Bi3Sc4Sb in Pm-3m was studied in PBEsol, where its incompressibility equals 66 GPa.

Within PBEsol, AlGa2N3 in I-4m2 is found to have an incompressibility of 194 GPa.

SnPdAuGa in P3m1 was studied in SevenNet-l3i5 (machine-learned potential), where its incompressibility equals 84 GPa.

AlB2-type NbB2 was studied in PBEsol, where its incompressibility equals 303 GPa.

Within PBEsol, InBN2 in P-4m2 (-1% biaxial strain in the (001) plane) is found to have an incompressibility of 231 GPa.

Within PBEsol, CuAl in P4/mmm is found to have an incompressibility of 124 GPa.

Within PET-OMAD-S (machine-learned potential), ZrW3N4 in Pm-3m is found to have an incompressibility of 372 GPa.

hexagonal-diamond Ge in P6_3/mmc (at 3 GPa) was studied in PBEsol, where its incompressibility equals 82 GPa. When Ge (diamond, Fd-3m) at ambient pressure is measured, the bulk modulus is 77.8 GPa (single crystal, from stiffness constants).